2H-CuAlO2 in P63/mmc (+1.5% biaxial strain in the (10-10) plane, other dimensions held) was studied in HSEsol, where its computed minimum direct band gap equals 3.929 eV.

Within LDA, PuSe2 in P4/nmm (+0.5% biaxial strain in the (001) plane) is found to have a density of states within about 0.2 eV of the Fermi energy of 2.284 states/eV per atom, a spin polarisation near the Fermi level of 93.07 % and a maximum local spin moment of 4.831 Bohr magnetons.

Cu₂CrCl₆ in R3, no. 146 (lattice fixed to that of Cu₂MoCl₆) was studied in r2SCAN+D3(BJ) (remark: doubtful), where its magnetization M equals 0.44 μB per atom.

LaCuNb₂O₇Br in P4/mmm, no. 123 was studied in r2SCAN, where its volume equals 14.8 Å3/atom.

Zr₂Ru₃PdSi₂Ge in Amm2, no. 38 was studied in WC (remark: doubtful: it includes the strain energy of another functional's geometry), where its E_form equals -0.71 eV per atom.

Within r2SCAN, Cr₄Zn₂CS in P3̄m1, no. 164 (remark: not the ground state; doubtful: it relaxed to a cell whose proportions differ from the given one's by over 8%) is found to have an E_form of 0.03 eV per atom.

Within PET-OMat-S (machine-learned potential), SrMgIn₂Ga₂ in P3̄m1, no. 164 is found to have a volume of 24.8 Å3/atom.

Within PET-OMat-S (machine-learned potential), Cu₃AsTe₄ in Pm, no. 6 is found to have a volume of 27.3 Å3/atom.

Within rev-vdW-DF2, GeI₂ in P6₃mc, no. 186 is found to have an elastic tensor component C13 of 8.57 GPa, an elastic tensor component C33 of 23.65 GPa, an elastic tensor component C44 of 6.72 GPa and a Voigt-Reuss-Hill Poisson ratio ν_VRH of 0.263.

Within HSE06, CsGdS₂ in P6₃/mmc, no. 194 (remark: doubtful: it includes the strain energy of another functional's geometry) is found to have an E_form of -1.98 eV per atom.

Within r2SCAN-L, TaCoPtAl in F-43m is found to have a R at 589 nm of 51.27 %, a real part of the complex refractive index at 589 nm of 3.986, an absorption index k at 589 nm of 2.803, a real part of the complex refractive index at 193 nm of 2.003 and an absorption index k at 193 nm of 2.457.

Al4P3Sb in P-4m2 (on the lattice of Al4As3Sb) was studied in PBEsol (remark: doubtful), where its electron band mass equals 0.25 m_e.

Within r2SCAN, Pb₃SnMgTe₅ in R3m, no. 160 (uniaxially strained by -3% along [112̄0]) is found to have a mean transverse strain ε_trans of 1.794 %.

TiHf₂NbO₈ in Cm, no. 8 (uniaxially strained by +2.4% along [001]) was studied in PBEsol (remark: doubtful: the average over energy may be far from the value at the Fermi level itself, and can even change the other way), where its density of states within about 0.4 eV of the Fermi energy equals 0.533 states/eV per atom.

RbUO₃Cl in P2₁/m, no. 11 was studied in PBEsol+SOC, where its computed minimum direct band gap equals 1.335 eV.

As measured, CdSe (P63mc) has a transverse speed of sound of 1.59 km/s and a Debye temperature of 181 K. Within rev-vdW-DF2, wurtzite CdSe in P6₃mc, no. 186 is found to have a S-wave velocity of the polycrystalline material of 1.560 km s⁻¹ and an elastic-constant Debye temperature TD of 170.2 K.